DFT results

formula & space group & case & method & remark & relaxation volume ΔV_rel of the +3 charge state, Fermi energy at the valence band edge [Å³] & relaxation volume for q = +3, E_F at the CBM [Å³] \\
\hline
hafnia (HfO2) & Pca2_1 & Fe_i center, minimum-energy geometry along the jump path & PBEsol & a rival form or path lies close; not checked against measurements & 14.2 & 19.7 \\